| compound | space group | experiment | functional | modulus of rigidity (G) [GPa] | Young's modulus (Y) [GPa] | ν | D$_{calc}$ [g cm⁻³] | bulk modulus of elasticity [GPa] | universal anisotropy factor A$_{U}$ |
|---|---|---|---|---|---|---|---|---|---|
| Na5Sn2 | R-3m | - | r2SCAN | 11.7 | 29.5 | 0.27 | 3.11 | 20.9 | 5.5 |
| tetragonal NOSbTh$_{2}$ | I$\bar{4}$m2 | NOSbTh2 ((Na0.25Bi0.75)2O2Cl type, I4/mmm): density = 9.76 g/cm³ (oxygen saturated, X-ray density) | r2SCAN | 48.4 | 126 | 0.30 | 9.65 | 103 | 1.4 |
| tetragonal LaP$_{2}$Rh$_{2}$ | I4/mmm | - | r2SCAN | 73.1 | 190 | 0.30 | 7.95 | 161 | 0.02 |
| BaBiMgF7 | P21/c | - | r2SCAN | 21.6 | 56.5 | 0.31 | 5.71 | 45.0 | 1.3 |